First-principles data

[HSE06] near-interface V_O–F defect in the a-Al₂O₃/β-Ga₂O₃(2̄01) stack, 0.7 Å into the amorphous Al2O3 from interface 2 (remark: one site in one model; a lower structure may be missing; not checked against measurements): binding energy (positive if bound) relative to interstitial F 4.5 Å into the β-Ga2O3 (Fermi level at the VBM of β-Ga2O3) = 4.06 eV, binding energy (positive if bound) relative to interstitial F 4.5 Å into the β-Ga2O3 (Fermi level at mid-gap of β-Ga2O3) = 4.06 eV